compound & symmetry & functional & result \\
\hline
monoclinic Ba$_2$CuWO$_6$ & C2/m & r²SCAN & C$_{44}$ 22.0 GPa; C$_{55}$ 45.2 GPa; C$_{66}$ 50.0 GPa; C$_{15}$ 4.4 GPa; C$_{25}$ -6.7 GPa; C$_{35}$ 0.8 GPa \\
SrCl6F2 & P-1 & r2SCAN+rVV10 & E_above_hull 106 meV/atom; atomisation energy per atom 2.75 eV per atom; density ρ 2.58 g/cm^3 \\